Compound; Case; Functional; Remark; Core-level Hf 4f7/2 binding energy (from the vacuum level of the adsorbate-free surface, calibrated to one measured line) [eV]
clean monoclinic HfO2(-111) surface; "surface Hf atom (bonded to 6 O, and to 2 C of the adsorbate; 1.1 Å below the adsorbate-free surface's top heavy atom) beside intact adsorbed C2H4, surface coverage 0.76 nm⁻²"; HSE06 ΔSCF on r2SCAN+rVV10 geometries; "its lab check passed, but had no case like this; its calibration, in a metal, may not carry over; less sure for a transition metal in a compound"; 21.87